DFT results

Q: What does Boltzmann transport with scattering in proportion to the density of states (r2SCAN's bands fitted to HSE06's, with spin-orbit coupling) give for antiperovskite Sr₃BiN (temperature: 900, bands: hse06, doping: 20)?
A: The Seebeck coefficient α with DOS-proportional scattering at an n-type carrier density of 10²⁰ cm⁻³ and 900 K is -132 μV/K and the thermopower at p = 10²⁰ cm⁻³ and T = 900 K with a scattering rate proportional to the density of states is 53 μV/K.